First-principles data

With r2SCAN+rVV10, we obtain for Sn3Te4 (C2/m, #12) a states at Fermi level with spin-orbit coupling of 0.45 per eV per atom.